Within HSE, S-decorated O vacancy near the interface of amorphous SiO₂ on amorphous InGaZnO₄ (1.3 Å into the a-InGaZnO₄ from interface 1) (remark: one site in one model; this method missed its lab check) is found to have an isotropic S-33 hyperfine coupling of the atom with the most spin (charge state +1) of 37.0 MHz.